Q: What does WC give for Hf3AlCN (P-3m1) (remark: doubtful: the average over energy may be far from the value at the Fermi level itself, and can even change the other way)?
A: The electronic DOS in a window of about ±0.4 eV centered on the Fermi energy is 0.349 states/eV per atom.

Task: estimate the r2SCAN result for a neutral Zn vacancy (V_Zn) (10-fold site) in Sc₂PdZn₅ (P2₁/m, #11) (32-atom host supercell).
Answer: electronic DOS in a window of about ±0.4 eV centered on the Fermi energy 0.491 states/eV per atom

Q: What does HSE06 give for substitutional Te on the Se site (Te_Se) (2-fold site) in a sheet of WSnS₂Se₂ (8.33% Te doping)?
A: The electronic DOS in a window of about ±0.4 eV centered on the Fermi energy is 0.242 states/eV per atom.

Task: estimate the PBEsol result for a neutral Ge vacancy (V_Ge) in Y₆Ge₂Se₃S (P1̄, #2) (36-atom host supercell).
Answer: electronic DOS in a window of about ±0.4 eV centered on the Fermi energy 0.345 states/eV per atom

Task: estimate the vdW-DF3-opt2 result for W₂Mo₁₃ (P1̄, #2).
Answer: electronic DOS in a window of about ±0.4 eV centered on the Fermi energy 0.633 states/eV per atom

Task: estimate the HISS result for Sr₃ScTa₂O₉ (P3̄m1, #164).
Answer: electronic DOS in a window of about ±0.4 eV centered on the Fermi energy 0.178 states/eV per atom

Task: estimate the HSE06 result for Li₂Ni₁₃Au₅ (P1, #1) (two dopants in close proximity) (remark: doubtful: the run may have ended in a false, metastable or unconverged electronic or spin state).
Answer: electronic DOS in a window of about ±0.4 eV centered on the Fermi energy 0.207 states/eV per atom, spin polarisation near the Fermi level 2.67 %, net spin magnetic moment per cell 11.15 μ_B and largest local magnetic moment (spin contribution) 0.913 μ_B

Q: What does r²SCAN+D3(BJ) give for a neutral native La interstitial (Laᵢ) in Mg₂La₂Sb₂N (I4/mmm, #139) (35-atom host supercell)?
A: The electronic DOS in a window of about ±0.4 eV centered on the Fermi energy is 0.389 states/eV per atom.